crystal; symmetry; functional; calculated bandgap energy [eV]
NaNbSe₂; P6₃/mmc, #194; HSE06 hybrid DFT; 1.0
Li3ScCuGa3; R3m; HSE06 with spin-orbit coupling; 0.0
Rb₂NiP₂; Cmcm, #63; DD-r²SCANH with spin-orbit coupling; 1.9
Ag₂Pb₂O₃; P1̄, #2; r²SCAN+rVV10; 1.0
Na₂CdSe₂; Pbcn, #60; r2SCAN meta-GGA; 2.0
elpasolite Rb₂KScF₆; Fm3̄m, #225; DD-r²SCANH with spin-orbit coupling; 12.3
TlCuThSe3; Cmcm; HSE06 hybrid DFT; 2.4
KFeGeO₄; Cc, #9; r²SCAN+U; 3.4
Ti₂Ge₃O₁₀; P1, #1; r2SCAN meta-GGA; 2.1
LiBaSi₂BO₇; C2, #5; HSE06 hybrid DFT; 7.4
Lu₂W₃O₁₂ (lutetium tungstate); R32, #155; r2SCAN meta-GGA; 4.5
Cs₂CuSb; Cmcm, #63; DD-RSH-CAM with spin-orbit coupling; 2.4
ZnNiF₄; Cmmm, #65; r²SCAN+U; 4.5
RaYCuSe₃; Cmcm, #63; HSE06 hybrid DFT; 1.9
CeAgPO; R3̄m, #166; HSE06 hybrid DFT; 1.1
Mg₂PoTe; I4̄2d, #122; an optimally tuned hybrid with spin-orbit coupling; 2.8